Computed values

Compound  Space group  Functional  Theoretical Kohn–Sham gap shift on going to the fluorite phase [eV]  Volume difference of the fluorite polymorph relative to the starting phase [%]
HgF$_{2}$  #136  the relaxation of a second structure type (r2SCAN)  -0.16  -14.8
rutile-type CaCl$_{2}$  -  the relaxation of a second structure type (r2SCAN)  -0.56  -12.0